Calculated properties

YSc3C2S2 [P3m1] by SevenNet-0 (machine-learned potential) -> c44 72.25 GPa, ν_VRH 0.239, polycrystalline longitudinal sound velocity 7.237 km s⁻¹, S-wave velocity of the polycrystalline material 4.236 km s⁻¹, Debye temperature from elastic constants 551.8 K
MoFe3Si2 [P4/mmm] by MACE-MPA-0 (machine-learned potential) -> c44 139.1 GPa, ν_VRH 0.261, polycrystalline longitudinal sound velocity 7.027 km s⁻¹, S-wave velocity of the polycrystalline material 3.995 km s⁻¹, Debye temperature from elastic constants 594.4 K
Nb2Ni3Co [R-3m] by MACE-MPA-0 (machine-learned potential) -> c44 85.24 GPa, ν_VRH 0.325, polycrystalline longitudinal sound velocity 6.114 km s⁻¹, S-wave velocity of the polycrystalline material 3.111 km s⁻¹, Debye temperature from elastic constants 441.8 K
YZrSnC [P-6m2] by PET-OMAD-S (machine-learned potential) -> c44 62.73 GPa, ν_VRH 0.251, polycrystalline longitudinal sound velocity 5.243 km s⁻¹, S-wave velocity of the polycrystalline material 3.023 km s⁻¹, Debye temperature from elastic constants 372.0 K